* amorphous In-Zn-O with In:Zn = 5:1, In atom (bonded to 6 O; 2.49 Å from the defect) at interstitial H (charge -1; as a hydroxyl; nearest metals Zn at 2.1 Å, In at 2.5 Å, In at 2.5 Å, In at 2.6 Å and In at 3.2 Å): LAK on r²SCAN geometries (remark: such values missed their lab check, which had only other elements; a learned potential made the glass; it may ionize in a larger cell; metals trap two of the electrons, and in HSE06 such forms are almost never as stable as charge +1) ¹¹⁵In quadrupole coupling C_Q (eQV_zz/h) 122 MHz
* a-InGaZnO4 (cooling rate 3 K/ps), O atom (bonded to 3 Ga; 2.91 Å from the defect) at an O vacancy (charge +2; the missing O was bonded to 3 In; nearest metals In at 1.9 Å, In at 2.3 Å, In at 2.3 Å, Ga at 3.0 Å and Ga at 3.5 Å): r2SCAN (remark: such values missed their lab check; a learned potential made the glass) ¹⁷O quadrupole coupling C_Q (eQV_zz/h) 5.12 MHz, quadrupolar asymmetry parameter η_Q 0.59
* ordered Hf0.5Zr0.5O2 (Pc, No. 7), F-for-O substitution, polar orthorhombic phase, Hf and Zr in alternate (001) planes, charge 0, spin 1/2, on the O site with 1 Hf and 2 Zr at a mean 2.11 Å, about C1 symmetry, nucleus: Zr with 7 O at 2.07 to 2.22 Å, 3.33 Å from the atom with the most spin: HSE06 (remark: hardly checked against measurements for such a metal; the orbital term is left out, and may be large; the isotropic part lacks core polarization) Zr-91 spin-dipolar hyperfine constant A_dip (A∥ = A_iso + 2A_dip) -3.03 MHz
* Pd5Al3 (Pbam, No. 55): rev-vdW-DF2 volume 14.5 Å³ per atom
* Co_W in free-standing monolayer 2H-WS2: r²SCAN+rVV10 (remark: such values missed their lab check) trap level E_t − E_v (-/2-) 2.28 eV, trap depth E_c − E_t (-/2-) -0.31 eV, (-1/-2) charge transition level relative to the vacuum level -3.67 eV
* bare Ir(111), reaction NMe2* → NMe* + CH3* (ligand's decomposition on a metal; following HNMe2 → NMe2* + H), 1.02 nm² cell: r²SCAN+rVV10 (remark: not checked against measurements) ΔE_rxn -0.33 eV, energy of reaction to the product, lowest-energy site found -0.56 eV
* ring C–H scission of adsorbed ethylcyclopentadiene to adsorbed EtCp and H on the (211) face of Rh, EtCpH: 1-ethylcyclopentadiene: r²SCAN+rVV10//rev-vdW-DF2 (remark: not checked against measurements; the slab's lower magnetic state isn't used) reaction energy with each species adsorbed separately -0.38 eV
* a-TiO2 (4.1 OH/nm²) after the reaction O-H* + Ru(tmm)(CO)3 → O-Ru(CO)3(tmm·H)*, reaction Ru(CO)3(tmm·H)* + H2 → RuH(CO)3* + tmm·H2, surface cell area 1.46 nm², p = 10 Pa: transition-state theory on optB88-vdW//r²SCAN+rVV10 (remark: not checked against measurements; one patch of a glass that a learned potential made; with estimated vibrations) lg(r_net / s⁻¹) per site, competing pathways excluded, T = 150 °C -12.0, lg(r_net / s⁻¹) per site, competing pathways excluded, T = 250 °C -9.1, lg(r_net / s⁻¹) per site, competing pathways excluded, T = 350 °C -7.1, lg(r_net / s⁻¹) per site, competing pathways excluded, T = 450 °C -5.7